DFT results

Q: What does r²SCAN ΔSCF on r²SCAN+rVV10 geometries give for a surface Ru atom (bonded to 3 H and 9 Ru, and to Si of the adsorbate; 0.1 Å above the adsorbate-free surface's top heavy atom) beside intact adsorbed SiH3(NMe2) on Ru(0001), with a full layer of H in fcc hollows (coverage 0.99 per nm²) (remark: its lab check passed, but had no case like this)?
A: The core-level Ru 3d5/2 binding energy (from the Fermi level, calibrated to one measured line) is 279.77 eV, the core-level Ru 3d5/2 binding-energy shift (relative to the substrate's own line) is -0.22 eV, the initial-state part of the Ru 3d5/2 shift (relative to the substrate's own line) is -0.13 eV and the final-state (screening) part of the Ru 3d5/2 shift (relative to the substrate's own line) is -0.09 eV.